{"compound": "Mg3Rh4V", "space_group": "R-3m", "system": "(10-10) surface plane, film 6.2 angstroms in thickness", "method": "HSE06", "remark": "doubtful: it includes the strain energy of another functional's geometry", "specific surface energy [J/m²]": 2.0}
{"compound": "Hf5Se4", "space_group": "I4/m", "system": "(110) surface, 21.9 Å film", "method": "HSE12", "remark": "doubtful: it includes the strain energy of another functional's geometry", "specific surface energy [J/m²]": 0.6}
{"compound": "B12Lu", "space_group": "Fm-3m", "system": "(001) surface plane, film 11.1 angstroms in thickness", "method": "rev-vdW-DF2", "remark": "doubtful: it includes the strain energy of another functional's geometry", "specific surface energy [J/m²]": 4.1}
{"compound": "Ir3Si", "space_group": "I4/mcm", "system": "(101) surface plane, film 4.4 angstroms in thickness", "method": "r2SCAN+SOC", "remark": "doubtful: it includes the strain energy of another functional's geometry", "specific surface energy [J/m²]": 2.3}
{"compound": "Al3Cu2NiY3", "space_group": "P-62m", "system": "(10-10) surface plane, film 6.0 angstroms in thickness", "method": "PBEsol", "specific surface energy [J/m²]": 1.5}
{"compound": "RbNiInCl6", "space_group": "P312", "system": "(11-20) surface, 6.3 Å film", "method": "r²SCAN", "specific surface energy [J/m²]": 0.2}
{"compound": "MoO8VW2", "space_group": "Cmm2", "system": "(010) surface plane, film 10.2 angstroms in thickness", "method": "PBEsol", "remark": "doubtful", "specific surface energy [J/m²]": 1.5}
{"compound": "NiTa8", "space_group": "I4/mmm", "system": "(110) surface plane, film 6.7 angstroms in thickness", "method": "optB88-vdW", "remark": "doubtful: it includes the strain energy of another functional's geometry", "specific surface energy [J/m²]": 2.8}
{"compound": "AgPd8Te2", "space_group": "C2/m", "system": "(100) surface plane, film 13.8 angstroms in thickness", "method": "PBEsol", "specific surface energy [J/m²]": 0.8}
{"compound": "GeHfRh", "space_group": "P-62m", "system": "(10-10) surface plane, film 17.0 angstroms in thickness", "method": "HSE06", "remark": "doubtful: it includes the strain energy of another functional's geometry", "specific surface energy [J/m²]": 2.5}
{"compound": "Cs2TlMnCl6", "space_group": "Fm-3m", "system": "(110) surface, 11.2 Å film", "method": "SevenNet-l3i5 (machine-learned potential)", "specific surface energy [J/m²]": 0.1}
{"compound": "Al3Cu2Hf2NiSc", "space_group": "Amm2", "system": "(010) surface plane, film 16.7 angstroms in thickness", "method": "r2SCAN+rVV10", "remark": "doubtful: it includes the strain energy of another functional's geometry", "specific surface energy [J/m²]": 2.5}